DFT results

When a Ga atom (neighbours O at 1.82, 1.84 and 1.95 Å; H at 1.55 Å; nearest metal Ga at 3.12 Å; 1.55 Å from the defect) at an O vacancy holding one H (charge +1; as H on metal; the missing O was bonded to 3 Ga; nearest metals Ga at 1.8 Å, Ga at 2.1 Å, Ga at 2.9 Å, Ga at 3.1 Å and Ga at 3.7 Å) in amorphous Ga-Zn-O with Ga:Zn = 5:1 is calculated with LAK ΔSCF on r²SCAN geometries (remark: not checked against measurements; a learned potential made the glass; includes a lasting rearrangement of the glass; without the cell's charged background, about 0.2 eV higher per unit of positive charge), the core-electron binding energy shift ΔCEBE of Ga 2p from the Ga mean in the defect-free film is -0.26 eV. When a Ga atom (neighbours O at 1.82, 1.82, 1.84 and 1.93 Å; nearest metal Zn at 2.82 Å; 3.68 Å from the defect) at an O vacancy (charge +2; the missing O was bonded to 1 In, 1 Ga and 2 Zn; nearest metals Ga at 2.0 Å, Zn at 2.1 Å, Zn at 2.5 Å, In at 2.7 Å and Ga at 3.5 Å) in amorphous In-Ga-Zn oxide (In:Ga:Zn = 1:3:2) is calculated with r²SCAN ΔSCF (remark: not checked against measurements; a learned potential made the glass; includes a lasting rearrangement of the glass; without the cell's charged background, about 0.2 eV higher per unit of positive charge), the core-electron binding energy shift ΔCEBE of Ga 2p from the Ga mean in the defect-free film is 0.16 eV. When a Ga atom (neighbours O at 1.82, 1.84, 1.85 and 1.85 Å; nearest metal Ga at 2.94 Å; 2.8 Å from the defect) at interstitial H (charge +1; as a hydroxyl; nearest metals Ga at 2.4 Å, Zn at 2.7 Å, Ga at 2.8 Å, Zn at 2.8 Å and Ga at 3.4 Å) in amorphous Ga-Zn-O with Ga:Zn = 1:1 is calculated with LAK ΔSCF on r²SCAN geometries (remark: not checked against measurements; a learned potential made the glass; without the cell's charged background, about 0.2 eV higher per unit of positive charge), the core-electron binding energy shift ΔCEBE of Ga 2p from the Ga mean in the defect-free film is 0.29 eV. When a Ga atom (with a share of the trapped electrons; neighbours O at 1.84, 1.87 and 1.88 Å; nearest metal In at 2.60 Å; 2.95 Å from the defect) at an O vacancy holding one H (charge -1; as H on metal; the missing O was bonded to 3 In and 1 Zn; nearest metals In at 2.0 Å, Zn at 2.2 Å, In at 2.3 Å, In at 2.3 Å and Ga at 3.0 Å) in amorphous In-Ga-Zn oxide (In:Ga:Zn = 3:1:1) is calculated with HSE06 ΔSCF on r²SCAN geometries (remark: not checked against measurements; a learned potential made the glass; it may ionize in a larger cell; metals trap two of the electrons, and in HSE06 such forms are almost never as stable as charge +1; includes a lasting rearrangement of the glass; without the cell's charged background, about 0.2 eV higher per unit of positive charge), the core-electron binding energy shift ΔCEBE of Ga 2p from the Ga mean in the defect-free film is -0.90 eV. We ran LAK ΔSCF on r²SCAN geometries on a Ga atom (with a share of the trapped electrons; neighbours O at 1.83, 1.90 and 1.90 Å; nearest metal In at 2.59 Å; 2.18 Å from the defect) at an O vacancy (charge 0; the missing O was bonded to 2 In, 1 Ga and 1 Zn; nearest metals In at 1.9 Å, Ga at 2.2 Å, Zn at 2.4 Å, In at 2.8 Å and Ga at 3.5 Å) in amorphous 2:3:1 indium-gallium-zinc oxide (remark: not checked against measurements; a learned potential made the glass) and found that its core-electron binding energy shift ΔCEBE of Ga 2p from the Ga mean in the defect-free film is -1.12 eV. When a Ga atom (neighbours O at 1.80, 1.82, 1.90 and 1.99 Å; nearest metal Ga at 2.97 Å; 2.1 Å from the defect) at an O vacancy (charge +2; the missing O was bonded to 1 In and 2 Ga; nearest metals Ga at 2.1 Å, Ga at 2.2 Å, In at 2.9 Å, In at 3.3 Å and Ga at 3.4 Å) in amorphous In-Ga-O with In:Ga = 1:2 is calculated with LAK ΔSCF on r²SCAN geometries (remark: not checked against measurements; a learned potential made the glass; without the cell's charged background, about 0.2 eV higher per unit of positive charge), the core-electron binding energy shift ΔCEBE of Ga 2p from the Ga mean in the defect-free film is 0.35 eV. When a Ga atom (neighbours O at 1.91, 1.93, 2.05, 2.10 and 2.12 Å; H at 1.76 Å; nearest metal Ga at 2.99 Å; 1.76 Å from the defect) at an O vacancy with one H 3.6 Å away (charge -1; as H on metal; the missing O was bonded to 2 In and 1 Ga; the metals nearest to the vacant site are Zn at 1.5 Å, In at 1.9 Å, Zn at 2.1 Å, Zn at 2.6 Å and Ga at 3.0 Å) in amorphous InGaZnO4 generated with a cooling rate of 270 K/ps is calculated with r²SCAN ΔSCF (remark: not checked against measurements; a learned potential made the glass; metals trap two of the electrons, and in HSE06 such forms are almost never as stable as charge +1; includes a lasting rearrangement of the glass; without the cell's charged background, about 0.2 eV higher per unit of positive charge), the core-electron binding energy shift ΔCEBE of Ga 2p from the Ga mean in the defect-free film is 0.01 eV. When a Ga atom (bonded to 3 As at 2.41 to 2.45 Å; 3.5 Å from the defect's centre; 2.9 Å into the In0.5Ga0.5As from the interface) at an As dangling bond (backed by one As, one Ga and one In) with O in place of the As (charge 0; 1.5 Å into the In0.5Ga0.5As from the interface) in a stack of Al2O3 on In0.5Ga0.5As(001) (As-term.) is calculated with HSE06 ΔSCF (remark: atoms' shifts narrowly missed their lab check; one small model of the interface; the alloy is an ordered stand-in), the Ga 2p chemical shift relative to the same atom in the absence of the defect is 0.31 eV. We ran HSE06 ΔSCF on r²SCAN geometries on the nearest metal to an H on metal at interstitial H (charge -1) in amorphous 3:2:1 indium-gallium-zinc oxide (remark: not checked against measurements; a learned potential made the glass; without the cell's charged background, about 0.2 eV higher per unit of positive charge; some sites include a lasting rearrangement of the glass; most sites probably have a lower form) and found that its mean shift in Ga 2p core-electron binding energy (ΔCEBE) across 9 sites where the atom is gallium, measured from that element's average in the defect-free film is -0.23 eV, its Ga 2p XPS binding-energy shift from the element's average in the defect-free film (lowest of 9 sites occupied by Ga) is -0.48 eV, its Ga 2p core-level binding energy shift relative to the Ga average in the defect-free film (maximum over 9 sites where the atom is Ga) is 0.06 eV, its mean core-level binding-energy shift ΔEB of Ga 2p (3 sites bonded to 3 O and 1 H, zero at the Ga average of the defect-free film) is -0.10 eV, its mean core-level binding-energy shift ΔEB of Ga 2p (4 sites bonded to 4 O and 1 H, zero at the Ga average of the defect-free film) is -0.24 eV and its mean shift in Zn 2p core-electron binding energy (ΔCEBE) across 7 sites where the atom is zinc, measured from that element's average in the defect-free film is -0.15 eV. When a Cu substitutional on Ga in wurtzite GaN (P63mc, no. 186) (charge -2, atom: Ga with 4 N at 1.88 to 1.98 Å, 3.2 Å from the defect) is calculated with PBEsol ΔSCF on r²SCAN geometries (remark: such values missed their lab check, which had only other elements), the ΔEB(Ga 2p) relative to the perfect crystal is -0.95 eV. When a Ga atom (bonded to 3 N at 1.87 to 1.89 Å and 1 H at 1.95 Å; bonded to the added H; 3.3 Å into the GaN from the interface at the N face (000-1) of GaN) at interstitial H (charge +1; 5.2 Å into the GaN from the interface at the N face (000-1) of GaN) in a stack of polar-oriented GaN with Si3N4 overlayers is calculated with r²SCAN ΔSCF on HSE06 geometries (remark: atoms' shifts narrowly missed their lab check; one small model of the interface), the Ga 2p chemical shift relative to the same atom in the absence of the defect is 1.24 eV. We ran r²SCAN ΔSCF on HSE06 geometries on a Ga atom (bonded to 4 O at 1.81 to 1.89 Å; 2.4 Å from the defect's centre; 0.4 Å into the amorphous InGa3Zn2O8 from the interface) at an O vacancy (charge +2; 0.2 Å into the amorphous InGa3Zn2O8 from the interface) in a stack of amorphous Al2O3 on an amorphous InGa3Zn2O8 substrate (remark: atoms' shifts narrowly missed their lab check; one small model of the interface; includes a wider rearrangement of the stack) and found that its Ga 2p chemical shift relative to the same atom in the absence of the defect is 0.46 eV. When a Ga atom (with a share of the trapped electrons; neighbours O at 1.85, 1.89 and 1.96 Å; nearest metal In at 2.63 Å; 1.43 Å from the defect) at an O vacancy (charge 0; the missing O was bonded to 1 In and 2 Ga; nearest metals Ga at 1.4 Å, In at 1.9 Å, Ga at 2.2 Å, In at 3.6 Å and Ga at 3.7 Å) in amorphous In-Ga-O with In:Ga = 1:1 is calculated with HSE06 ΔSCF on r²SCAN geometries (remark: not checked against measurements; a learned potential made the glass), the core-electron binding energy shift ΔCEBE of Ga 2p from the Ga mean in the defect-free film is -0.35 eV. When a Ga atom (neighbours O at 1.91, 1.94, 2.01 and 2.11 Å; H at 1.60 Å; nearest metal Ga at 3.11 Å; 1.6 Å from the defect) at interstitial H (charge -1; as H on metal; nearest metals Ga at 1.6 Å, Ga at 2.9 Å, In at 2.9 Å, In at 3.0 Å and Ga at 3.2 Å) in amorphous In-Ga-O with In:Ga = 3:1 is calculated with HSE06 ΔSCF on r²SCAN geometries (remark: not checked against measurements; a learned potential made the glass; usually not the lowest form at this charge; without the cell's charged background, about 0.2 eV higher per unit of positive charge), the core-electron binding energy shift ΔCEBE of Ga 2p from the Ga mean in the defect-free film is -0.59 eV. We ran r²SCAN ΔSCF on HSE06 geometries on a Ga atom (bonded to 4 O at 1.86 to 1.89 Å; 2.9 Å from the defect's centre; 1.2 Å into the amorphous In3GaZn2O8 from the interface) at an O vacancy (charge +2; 1.1 Å into the amorphous In3GaZn2O8 from the interface) in a stack of amorphous Al2O3 on an amorphous In3GaZn2O8 substrate (remark: atoms' shifts narrowly missed their lab check; one small model of the interface; includes a wider rearrangement of the stack) and found that its Ga 2p chemical shift relative to the same atom in the absence of the defect is 0.65 eV. We ran r²SCAN ΔSCF on HSE06 geometries on a Ga atom (bonded to 3 O at 1.81 to 1.91 Å and 1 Ga at 2.44 Å; 2.2 Å from the defect's centre; 6.6 Å into the amorphous InGa3Zn2O8 from the other interface) at an O vacancy with added 2 H (charge +2; 5.9 Å into the amorphous InGa3Zn2O8 from the interface) in a stack of amorphous HfO2 on an amorphous InGa3Zn2O8 substrate (remark: atoms' shifts narrowly missed their lab check; one small model of the interface; includes a wider rearrangement of the stack; atoms move off their sites; the passivant doesn't stay bonded at the defect) and found that its Ga 2p binding energy shift relative to the average inside the defect-free amorphous InGa3Zn2O8 is -0.24 eV. When a Ga atom (neighbours O at 1.82, 1.83, 1.84 and 1.87 Å; nearest metal Zn at 2.96 Å) in amorphous 2:1:3 indium-gallium-zinc oxide (defect-free, melt-quenched sample 5) is calculated with HSE06 ΔSCF on r²SCAN geometries (remark: not checked against measurements; a learned potential made the glass), the core-electron binding energy shift ΔCEBE of Ga 2p from the Ga mean in the defect-free film is -0.03 eV. We ran HSE06 ΔSCF on a Ga atom (bonded to 3 N at 1.89 Å; 4.4 Å from the defect's centre; 1.0 Å into the Al0.25Ga0.75N from the interface at the metal face (0001) of Al0.25Ga0.75N) at interstitial H (charge +1; 1.8 Å into the amorphous Si3N4 from the interface at the metal face (0001) of Al0.25Ga0.75N) in a stack of polar-oriented Al0.25Ga0.75N with Si3N4 overlayers (remark: atoms' shifts narrowly missed their lab check; one small model of the interface; includes a wider rearrangement of the stack; a bond of the stack has broken) and found that its Ga 2p chemical shift relative to the same atom in the absence of the defect is 1.31 eV. When a Ga atom (neighbours O at 1.79, 1.85, 1.85 and 2.00 Å; nearest metal Ga at 2.84 Å; 3.05 Å from the defect) at an O vacancy (charge +2; the missing O was bonded to 1 In and 2 Ga; nearest metals Ga at 2.0 Å, In at 2.4 Å, Ga at 3.0 Å, Ga at 3.1 Å and Ga at 3.2 Å) in amorphous 1:2:1 indium-gallium-zinc oxide is calculated with r²SCAN ΔSCF (remark: not checked against measurements; a learned potential made the glass; without the cell's charged background, about 0.2 eV higher per unit of positive charge), the core-electron binding energy shift ΔCEBE of Ga 2p from the Ga mean in the defect-free film is 0.23 eV. When a Ga atom (neighbours O at 1.80, 1.83, 1.86 and 2.05 Å; nearest metal In at 3.02 Å; 2.29 Å from the defect) at an O vacancy (charge +2; the missing O was bonded to 1 In and 2 Ga; nearest metals Ga at 1.7 Å, Ga at 2.3 Å, In at 2.5 Å, Ga at 3.0 Å and Ga at 3.2 Å) in amorphous In-Ga-O with In:Ga = 1:5 is calculated with HSE06 ΔSCF on r²SCAN geometries (remark: not checked against measurements; a learned potential made the glass; without the cell's charged background, about 0.2 eV higher per unit of positive charge), the core-electron binding energy shift ΔCEBE of Ga 2p from the Ga mean in the defect-free film is 0.08 eV. We ran HSE06 ΔSCF on r²SCAN geometries on a Ga atom (neighbours O at 1.83, 1.85 and 1.86 Å; H at 1.71 Å; nearest metal In at 3.04 Å; 1.71 Å from the defect) at an O vacancy holding one H (charge +1; as H on metal; the missing O was bonded to 2 Ga and 1 Zn; nearest metals Ga at 1.9 Å, Ga at 1.9 Å, Zn at 2.3 Å, Zn at 3.6 Å and Zn at 3.7 Å) in amorphous 1:4:1 indium-gallium-zinc oxide (remark: not checked against measurements; a learned potential made the glass; without the cell's charged background, about 0.2 eV higher per unit of positive charge) and found that its core-electron binding energy shift ΔCEBE of Ga 2p from the Ga mean in the defect-free film is 0.62 eV. When a Ga atom (with a share of the trapped electrons; neighbours O at 1.85, 1.93 and 2.05 Å; nearest metal Zn at 2.54 Å; 1.77 Å from the defect) at an O vacancy holding one H (charge -1; as H on metal; the missing O was bonded to 2 Ga and 2 Zn; nearest metals Ga at 1.8 Å, Zn at 2.1 Å, Zn at 2.1 Å, Ga at 2.4 Å and Ga at 3.3 Å) in amorphous Ga-Zn-O with Ga:Zn = 2:1 is calculated with HSE06 ΔSCF on r²SCAN geometries (remark: not checked against measurements; a learned potential made the glass; metals trap two of the electrons; includes a lasting rearrangement of the glass; without the cell's charged background, about 0.2 eV higher per unit of positive charge), the core-electron binding energy shift ΔCEBE of Ga 2p from the Ga mean in the defect-free film is -0.78 eV. We ran r²SCAN ΔSCF on a Ga atom (neighbours O at 1.81, 1.84 and 1.87 Å; H at 1.60 Å; nearest metal Ga at 3.04 Å; 1.6 Å from the defect) at an O vacancy holding two H (charge +2; as one H on metal and a hydroxyl; the missing O was bonded to 3 Ga; nearest metals Ga at 1.8 Å, Ga at 1.9 Å, Ga at 2.3 Å, Ga at 3.0 Å and Ga at 3.7 Å) in amorphous Ga2O3 (remark: not checked against measurements; a learned potential made the glass; without the cell's charged background, about 0.2 eV higher per unit of positive charge) and found that its core-electron binding energy shift ΔCEBE of Ga 2p from the Ga mean in the defect-free film is 0.46 eV. We ran HSE06 ΔSCF on a Ga atom (bonded to 1 O at 1.89 Å and 3 N at 1.91 to 2.00 Å; bonded to the added O; 1.3 Å into the GaN from the interface at the N face (000-1) of GaN) at an N dangling bond (backed by three Ga) with O in place of the N (charge 0; 1.0 Å into the GaN from the interface at the N face (000-1) of GaN) in a stack of polar-oriented GaN with SiO2 overlayers (remark: atoms' shifts narrowly missed their lab check; one small model of the interface) and found that its Ga 2p chemical shift relative to the same atom in the absence of the defect is 0.24 eV.